First-principles data

Task: estimate the PET-MAD-S 1.6 (machine-learned potential) result for Fr2BiP2 in Fmmm, No. 69.
Answer: ΔEf -0.41 eV per atom

Task: estimate the r²SCAN result for Rb2Mg2PAs in P4mm.
Answer: ΔEf -0.81 eV per atom

Task: estimate the SevenNet-0 (machine-learned potential) result for Mg3CdO4 in Cmmm.
Answer: ΔEf -2.24 eV per atom

Q: What does HSE give for CsRbLi4BiSb in Pmm2, No. 25?
A: The ΔEf is -0.61 eV per atom.

Task: estimate the GGA-PBEsol result for Mo2BSn in P63/mmc, No. 194.
Answer: ΔEf -0.16 eV per atom

Task: estimate the MS1 result for SrCd2Br5Cl in Cm, No. 8 (remark: doubtful: it includes the strain energy of another functional's geometry).
Answer: ΔEf -1.41 eV per atom

Q: What does r²SCAN+rVV10 give for In2Si4O11 in P-1, No. 2?
A: The ΔEf is -2.49 eV per atom.

Q: What does PET-MAD-S 1.6 (machine-learned potential) give for ordered AgZnAl0.5Ga0.5S3 in P1, No. 1?
A: The ΔEf is -0.85 eV per atom.